Crystal, Space group, System, Theory, Total spin population on the B atoms [electrons], Total spin population on the N atoms [electrons], Total spin population on the V atoms [electrons]
boron nitride, F-43m, "substitutional vanadium impurity at the B site, q = +1, S = 1/2, near-D2d symmetry", DD-PBE0 on HSE06 geometries, 0.07, -0.01, 0.94